Simulation summary

[DFT (r2SCAN)] Mg3Pd2Au (P4/mmm): imaginary part of the dielectric constant due to interband transitions at 3 eV = 5.6, imaginary part of the dielectric constant due to interband transitions at 5 eV = 3.0
[DFT (r2SCAN)] tetragonal CeNi9Si4 (I4/mcm, #140): imaginary part of the dielectric constant due to interband transitions at 3 eV = 11, imaginary part of the dielectric constant due to interband transitions at 5 eV = 7.9
[DFT (r2SCAN)] monoclinic GeLa2Ru2 (C2/c, #15): imaginary part of the dielectric constant due to interband transitions at 3 eV = 18, imaginary part of the dielectric constant due to interband transitions at 5 eV = 8.5
[r2SCAN+rVV10] trigonal I2PZr2 (P-3m1, #164): imaginary part of the dielectric constant due to interband transitions at 3 eV = 4.5, imaginary part of the dielectric constant due to interband transitions at 5 eV = 7.2